DFT results

Task: estimate the rev-vdW-DF2//r2SCAN+rVV10 result for MoO2Cl2 adsorbed on a full inhibitor layer of 2,2,6,6-tetramethyl-3,5-heptanedione (enol) (bound by Hthd + NH2* → C11H19O2* + NH3; 1.7 per nm²) on non-crystalline Si3N4 with 4.3 surface NH2 and 4.3 surface NH per square nanometer (1.16 nm² of surface per supercell) (remark: not checked against measurements; one patch of a glass that a learned potential made; the slab has a lower form).
Answer: molecular adsorption energy (negative if bound) -0.35 eV

Q: What does unimolecular rate theory on ωB97M-V//PBE0-D3(BJ) give for gaseous CH3CH(CH3)NCHCH3 (10 Pa in 100 Pa of N2) (remark: this method missed its lab check on main-group rates; faster routes may be missing)?
A: The log10 of an upper bound on the total one-step unimolecular decomposition rate in s⁻¹ (100 °C) is -23.1, the log10 of an upper bound on the total one-step unimolecular decomposition rate in s⁻¹ (200 °C) is -13.9, the log10 of an upper bound on the total one-step unimolecular decomposition rate in s⁻¹ (300 °C) is -8.0, the log10 of an upper bound on the total one-step unimolecular decomposition rate in s⁻¹ (400 °C) is -3.8 and the temperature at which an upper bound on the total one-step unimolecular decomposition rate reaches 0.01 s⁻¹ is 455 °C.

Q: What does ωB97M-V//ωB97X-D3(BJ) give for ion-pair production in the gas phase (e + ReF5 → ReF4⁺ + F⁻ + e) (remark: not checked against measurements)?
A: The thermochemical threshold energy at 0 K is 10.53 eV.

Q: What does PBEsol ΔSCF on r2SCAN+rVV10 geometries give for an O atom (bonded to H, and to 2 Al and Ni of the surface) of intact adsorbed OH on pristine NiAl(110) (surface coverage 1.08 nm⁻²) (remark: not checked against measurements)?
A: The core-level O 1s binding-energy shift (relative to O bonded to 2 H in gaseous H2O, after adding the adsorbate-free surface's work function) is -2.70 eV.